DFT results

SnGeSi4 (space group P3m1, #156) was studied in DFT-r2SCAN, where its a-axis lattice constant equals 4.004 angstrom, its cell length c equals 9.855 angstrom, its mass density equals 3.686 g/cm³ and its average nearest-neighbor distance ⟨d_NN⟩ equals 2.412 angstrom. Ti3Sn (space group Pm-3n, #223) was studied in DFT-PBEsol, where its a-axis lattice constant equals 5.177 angstrom, its mass density equals 6.279 g/cm³ and its average nearest-neighbor distance ⟨d_NN⟩ equals 2.665 angstrom. When Ti3Sn (P63/mmc) is measured, the density is 6 g/cm³. Within DFT-HSE06, ordered InP0.2As0.2Sb0.6 (space group Imm2, #44) (external pressure of 1 GPa) is found to have an a-axis lattice constant of 4.454 angstrom, a b-axis lattice constant of 4.455 angstrom, a cell length c of 31.33 angstrom, a mass density of 5.583 g/cm³, an average nearest-neighbor distance ⟨d_NN⟩ of 2.707 angstrom and an average In-site bond length (4 nearest neighbors) of 2.725 angstrom. Within HSE06+D3, AsSeCl (space group P3m1, #156) ((0001) in-plane biaxial strain of +1.5%) is found to have an a-axis lattice constant of 3.751 angstrom, a cell length c of 6.100 angstrom, a mass density of 4.230 g/cm³, an average nearest-neighbor distance ⟨d_NN⟩ of 2.625 angstrom, a minimum first-shell coordination distance d_min of Se of 2.586 angstrom and a distance from Se to its farthest first-shell neighbor of 2.586 angstrom. Sn4PbGeSi2 (space group Cm) was studied in DFT-r2SCAN, where its a-axis lattice constant equals 14.55 angstrom, its b-axis lattice constant equals 4.356 angstrom, its cell length c equals 7.673 angstrom, its mass density equals 5.620 g/cm³, its average nearest-neighbor distance ⟨d_NN⟩ equals 2.598 angstrom and its conventional unit-cell parameter β equals 99.91 degrees. In4GaP4Bi (space group Imm2) was studied in DFT-r2SCAN, where its a-axis lattice constant equals 4.213 angstrom, its b-axis lattice constant equals 4.214 angstrom, its cell length c equals 30.15 angstrom, its mass density equals 5.348 g/cm³ and its average nearest-neighbor distance ⟨d_NN⟩ equals 2.557 angstrom. Sb2O3 (antimony trioxide) (space group P2_1/c, #14) ((010) in-plane biaxial strain of -3.6%) was studied in rVV10, where its a-axis lattice constant equals 5.472 angstrom, its b-axis lattice constant equals 9.071 angstrom, its cell length c equals 7.313 angstrom, its mass density equals 5.856 g/cm³, its average nearest-neighbor distance ⟨d_NN⟩ equals 2.047 angstrom and its minimum first-shell coordination distance d_min of O equals 2.034 angstrom. Experimentally, unstrained Sb2O3 (phase not stated) has a density of 5.67 g/cm³ (powder, white pigment, printed as relative density). CsNaPbF6 (space group P312) was studied in DFT-r2SCAN, where its a-axis lattice constant equals 5.920 angstrom, its cell length c equals 6.332 angstrom, its mass density equals 4.122 g/cm³ and its average nearest-neighbor distance ⟨d_NN⟩ equals 2.208 angstrom.